## rock-salt PbSe(110), 11.0 Å film
WC results
remark: doubtful: the gap is so narrow that the bands may be crossed or inverted
theoretical minimum direct band gap: 0.173 eV
experiment: bulk PbSe (rocksalt, Fm-3m): smallest direct gap 0.29 eV (300 K, direct)

## TaInS2Se2 (space group Pm, No. 6), ultrathin sheet, 1 layer
HSE06@PBE results
theoretical minimum direct band gap: 1.100 eV